An O atom (bonded to 2 In and 1 Ga; 1.80 Å from the defect) at interstitial H (charge +1; as a hydroxyl; nearest metals In at 2.5 Å, In at 2.7 Å, In at 2.7 Å, Ga at 2.7 Å and Ga at 2.8 Å) in am-InGaZnO₄ was studied in r2SCAN meta-GGA (remark: not checked against measurements; a learned potential made the glass; without the cell's charged background, about 0.2 eV higher per unit of positive charge; with the core hole its sign may differ), where its initial-state O 1s core-level binding energy shift relative to the O average in the defect-free film equals 0.28 eV and its change in the atom's initial-state O 1s binding energy on introducing the defect equals 0.25 eV.